Simulation summary

r2SCAN meta-GGA gives a-In-Sn-O (In:Sn = 5:1) containing an H_i defect (18 sampled sites that can trap electrons, Fermi level at the conduction band minimum) (remark: a learned potential made the glass; not checked against measurements) a fraction of sites with thermodynamically stable charge state +1 of 100 %.

HSE06 hybrid DFT predicts that an O vacancy holding one H in amorphous In-Sn-Zn oxide (In:Sn:Zn = 4:1:1) (11 sampled sites that can trap electrons, Fermi level at the conduction band minimum) (remark: a learned potential made the glass; not checked against measurements) has a fraction of sites with thermodynamically stable charge state +1 of 100 %.

DD-PBE0 predicts that H_O in a-InWO (In:W = 14:1) (10 sampled sites that can trap electrons, Fermi level at the conduction band minimum) (remark: a learned potential made the glass; not checked against measurements; single trapped electrons weren't searched, and may be lower in hybrids) has a fraction of sites with thermodynamically stable charge state +1 of 100 %.

HSE06 (relaxed in HSE06) predicts that H_O in a-InTaO (In:Ta = 5:1) (6 sampled sites that can trap electrons, Fermi level at the conduction band minimum) (remark: a learned potential made the glass; not checked against measurements; single trapped electrons weren't searched, and may be lower in hybrids) has a fraction of sites with thermodynamically stable charge state +1 of 100 %.

HSE06 hybrid DFT gives H_O in a-InSbO (In:Sb = 5:1) (6 sampled sites that can trap electrons, Fermi level at the conduction band minimum) (remark: a learned potential made the glass; not checked against measurements) a fraction of sites with thermodynamically stable charge state +1 of 100 %.